Formula; Space group; Method; Ratio of absorption cross-section to particle volume for a small sphere suspended in water at wavelengths of 400 to 700 nm [μm²/μm³]; Ratio of absorption cross-section to particle volume for a small sphere suspended in water at wavelengths of 700 to 1350 nm [μm²/μm³]
Zn2Ti; Fd-3m; r2SCAN meta-GGA; 19; 5.0
Rh3PdSe8; C2/m; r2SCAN+rVV10; 15; 5.9